Simulation summary

Crystal	Space group	System	Method	Remark	Result
monoclinic hafnium(IV) oxide	P21/c	pair made of substitutional S on the O site and substitutional Sc on the Hf site, charge +3, at a 3-fold site of O, C1 symmetry, atom: the defect's S, with 2 O, 1 Sc and 4 Hf as neighbours	HSE06 at r²SCAN's lattice	-	single-atom (Einstein) wavenumber (stiffest axis, with all other atoms held) 513 cm-1
wurtzite aluminium nitride	P63mc	pair made of substitutional O on the N site and a missing N atom, charge -2, Cs symmetry, atom: the defect's O, with 3 Al as neighbours	HSE06 at r²SCAN's lattice	-	single-atom (Einstein) wavenumber (stiffest axis, with all other atoms held) 626 cm-1
ordered Hf0.5Zr0.5O2	Pc	pair made of substitutional N on the O site and substitutional N on the O site, polar orthorhombic phase, Hf and Zr in alternate (001) planes, charge +3, at a 3-fold site of O and a 4-fold site of O, C1 symmetry, atom: one of the defect's two N, with 1 N, 2 Hf and 1 Zr as neighbours	r2SCAN meta-GGA	-	single-atom (Einstein) wavenumber (stiffest axis, with all other atoms held) 1402 cm-1; single-atom (Einstein) wavenumber (middle axis, with all other atoms held) 321 cm-1; single-atom (Einstein) wavenumber (softest axis, with all other atoms held) 270 cm-1
sphalerite-type cadmium(II) telluride	-	pair made of substitutional As on the Te site and substitutional Cl on the Te site, charge 0, Cs symmetry, atom: the defect's Cl, with 3 Cd as neighbours	RPBE at r²SCAN's lattice	the structure may be metastable in r2SCAN	single-atom (Einstein) wavenumber (stiffest axis, with all other atoms held, 64-site cell, one k-point) 122 cm-1
3C-SiC	F-43m	B on C's site next to O on C's site, 3C polytype, charge +1, Cs symmetry, atom: the defect's B, with 4 Si as neighbours	r2SCAN meta-GGA	-	single-atom (Einstein) wavenumber (stiffest axis, with all other atoms held) 876 cm-1; single-atom (Einstein) wavenumber (middle axis, with all other atoms held) 823 cm-1; single-atom (Einstein) wavenumber (softest axis, with all other atoms held) 729 cm-1
2H-WS2	P63/mmc	N on S's site next to N on S's site, 2H polytype, at the measured lattice, charge 0, Cs symmetry, atom: the other of the defect's two N, with 3 W as neighbours	r2SCAN meta-GGA	-	single-atom (Einstein) wavenumber (stiffest axis, with all other atoms held) 599 cm-1; single-atom (Einstein) wavenumber (middle axis, with all other atoms held) 585 cm-1; single-atom (Einstein) wavenumber (softest axis, with all other atoms held) 566 cm-1
A-type lanthanum sesquioxide	-	pair made of an interstitial H atom and an interstitial H atom, charge 0, C2h symmetry, atom: the other of the defect's two H, with 1 H and 3 La as neighbours	r2SCAN meta-GGA	-	single-atom (Einstein) wavenumber (stiffest axis, with all other atoms held) 3016 cm-1; single-atom (Einstein) wavenumber (middle axis, with all other atoms held) 673 cm-1; single-atom (Einstein) wavenumber (softest axis, with all other atoms held) 641 cm-1
zinc-blende GaP	F-43m	Si on Ga's site next to a vacancy of Ga, charge 0, Cs symmetry, atom: the defect's Si, with 4 P as neighbours	r2SCAN meta-GGA	the ground state's spin is unsure; a nearby empty level may soften the modes too much	single-atom (Einstein) wavenumber (stiffest axis, with all other atoms held) 375 cm-1; single-atom (Einstein) wavenumber (middle axis, with all other atoms held) 359 cm-1; single-atom (Einstein) wavenumber (softest axis, with all other atoms held) 350 cm-1
zircon-type hafnium(IV) silicate	-	pair made of substitutional P on the Si site and substitutional Ti on the Hf site, charge -3, C1 symmetry, atom: the defect's P, with 3 O and 1 Si as neighbours	PBEsol at r²SCAN's lattice	-	single-atom (Einstein) wavenumber (stiffest axis, with all other atoms held) 636 cm-1
zinc-blende gallium monoarsenide	-	pair made of substitutional S on the As site and substitutional Zn on the Ga site, charge 0, C3v symmetry, atom: the defect's S, with 3 Ga and 1 Zn as neighbours	r2SCAN meta-GGA	-	single-atom (Einstein) wavenumber (stiffest axis, with all other atoms held) 250 cm-1; single-atom (Einstein) wavenumber (middle axis, with all other atoms held) 250 cm-1; single-atom (Einstein) wavenumber (softest axis, with all other atoms held) 231 cm-1; single-atom (Einstein) wavenumber (stiffest axis, with all other atoms held, 64-site cell, one k-point) 249 cm-1
alpha-aluminum(III) oxide	-	pair made of substitutional C on the Al site and substitutional Mg on the Al site, charge +3, C1 symmetry, atom: the defect's C, with 3 O as neighbours	r2SCAN meta-GGA	the ground state's spin is unsure	single-atom (Einstein) wavenumber (stiffest axis, with all other atoms held) 1260 cm-1; single-atom (Einstein) wavenumber (middle axis, with all other atoms held) 1191 cm-1; single-atom (Einstein) wavenumber (softest axis, with all other atoms held) 745 cm-1
β-gallium sesquioxide	-	pair made of an O self-interstitial and an O self-interstitial, charge 0, at a 3-fold site of O, C1 but nearly Cs symmetry, atom: one of the defect's two O, with 1 O and 1 Ga as neighbours	r2SCAN meta-GGA	-	single-atom (Einstein) wavenumber (stiffest axis, with all other atoms held) 704 cm-1; single-atom (Einstein) wavenumber (middle axis, with all other atoms held) 470 cm-1; single-atom (Einstein) wavenumber (softest axis, with all other atoms held) 199 cm-1
wurtzite zinc monoxide	P63mc	pair made of substitutional Cu on the Zn site and substitutional N on the O site, charge -1, C3v symmetry, atom: the defect's N, with 1 Cu and 3 Zn as neighbours	r2SCAN meta-GGA	-	single-atom (Einstein) wavenumber (stiffest axis, with all other atoms held) 577 cm-1; single-atom (Einstein) wavenumber (middle axis, with all other atoms held) 575 cm-1; single-atom (Einstein) wavenumber (softest axis, with all other atoms held) 571 cm-1
rutile germanium(IV) oxide	P42/mnm	pair made of substitutional Al on the Ge site and substitutional Si on the Ge site, charge -1, C2v symmetry, atom: the defect's Si, with 6 O as neighbours	r2SCAN meta-GGA	-	single-atom (Einstein) wavenumber (stiffest axis, with all other atoms held) 569 cm-1; single-atom (Einstein) wavenumber (middle axis, with all other atoms held) 501 cm-1; single-atom (Einstein) wavenumber (softest axis, with all other atoms held) 407 cm-1
bixbyite diindium trioxide	Ia-3	pair made of substitutional Si on the In site and an O self-interstitial, charge -1, C1 symmetry, atom: the defect's Si, with 4 O as neighbours	r2SCAN meta-GGA	further local modes may be missing	single-atom (Einstein) wavenumber (stiffest axis, with all other atoms held) 668 cm-1; single-atom (Einstein) wavenumber (middle axis, with all other atoms held) 625 cm-1; single-atom (Einstein) wavenumber (softest axis, with all other atoms held) 595 cm-1